Formula & Space group & experiment & Functional & Net moment [μB/atom] \\
\hline
Tl3U3TiS8 & R-3m & - & r²SCAN+rVV10 & 0.60 \\
Sc6CSe2 & P21/c & - & r2SCAN & 0.07 \\
Ba3NpHf2O9 & P-3m1 & - & r2SCAN & 0.00 \\
KZnPuO5 & No. 15 & - & r2SCAN & 0.00 \\
BaCo2(AsO4)2 & P-1 & - & r²SCAN+U & 0.00 \\
La2NiGaO6 & No. 12 & - & r²SCAN+U & 0.10 \\
Ba2MnTiS6 & No. 166 & - & r2SCAN & 0.00 \\
Ca3La2Mg4 & No. 164 & - & r2SCAN & 0.13 \\
nickel niobate & No. 150 & - & r²SCAN+U & 0.00 \\
Mn3O4 & I41/a & Mn3O4 (spinel): saturation moment per atom 0.264 μB & r²SCAN+U & 0.00 \\
Hf2ZrFeCu2Al3 & No. 38 & - & r2SCAN & 0.00 \\
Li2Ti2Ir2GaSi & No. 115 & - & r2SCAN & 0.04 \\
BaMg30MnO32 & No. 123 & - & r²SCAN+U & 0.08 \\
LiCrF4 & I41md & - & r²SCAN+U & 0.50 \\
CaCo2Sn2 & No. 12 & - & r2SCAN & 0.00 \\
A-site-ordered perovskite YCu3Mn4O12 & - & saturation moment per atom 0.47 μB & r²SCAN+U & 0.50 \\